[r2SCAN's bands fitted to HSE06's (with spin-orbit coupling)] BaO6RbWY (P4/nmm): energy gap Eg of the band structure used, at the HSE06+SOC level = 3.90 eV
[r²SCAN] (110)-oriented AlFeN2 surface (Pna2_1): surface formation energy = 2.04 J/m2